Compound  Symmetry  Theory  Result
Rb₂InCrI₆  I4/m  r2SCAN+U+rVV10  nearest-neighbour bond length d(Cr–I) 2.79 Å; nearest-neighbour bond length d(In–I) 3.04 Å; nearest-neighbour bond length d(Rb–I) 3.74 Å
Ta₃PtN  Cmcm  r2SCAN meta-GGA  average QTAIM atomic volume of Ta 13.9 Å³; average QTAIM atomic volume of Pt 21.9 Å³; average QTAIM atomic volume of N 9.9 Å³
CuPtPS₂  Cmc2₁  r2SCAN meta-GGA  average electron effective mass 0.51 m₀
Cs₆YS₄  P6₃mc  r2SCAN+rVV10  average QTAIM charge of Cs 0.69 e; average QTAIM charge of Y 1.88 e; average QTAIM charge of S -1.47 e
Sr2PdIn7  P-4m2  r2SCAN meta-GGA  R(450 nm) 62 %; R(550 nm) 61 %; R(633 nm) 61 %; R(650 nm) 60 %
Tl₄Y₃NpTe₈  R3̄m  r2SCAN+rVV10  Y-site Vzz -0.37 ×10²¹ V/m²; yttrium electric field gradient (EFG) asymmetry parameter 0.23
CsKNbSeS2  P-1  r2SCAN+rVV10  absolute value of the nuclear quadrupole coupling constant of potassium 1.29 MHz; highest K NQR frequency 0.680 MHz; Nb-site Vzz -9.63 ×10²¹ V/m²; niobium electric field gradient (EFG) asymmetry parameter 0.69; absolute value of the nuclear quadrupole coupling constant of niobium 74.5 MHz; highest Nb NQR frequency 11.9 MHz
Eu3Al2Ge4  C2/m  r2SCAN meta-GGA  nearest-neighbour bond length d(Al–Ge) 2.51 Å; Ge–Ge nearest-neighbor distance 2.60 Å; nearest-neighbour bond length d(Eu–Ge) 3.02 Å
Ca₂Ni₅Cu₅  Pmmm  r2SCAN meta-GGA  plasma energy 3.32 eV; rms band velocity at the Fermi level 3.58 ×10⁵ m/s; electrical resistivity times electron MFP 17.3 ×10⁻¹⁶ Ω m²; ħω_p,min 2.75 eV; largest principal plasma frequency 3.83 eV; ρ × λ (best axis) 14.5 ×10⁻¹⁶ Ω m²
CrNiRh₂  P4/mmm  r2SCAN meta-GGA  local magnetic moment on Cr 2.67 μ_B; local magnetic moment on Ni -0.89 μ_B; local magnetic moment on Rh -0.62 μ_B
C7H10Al3FNO12P3  P-1  r2SCAN+rVV10  bulk modulus B0 52 GPa
Nb₃Ru₅  Cmmm  r2SCAN meta-GGA  ΔEf -0.3 eV atom⁻¹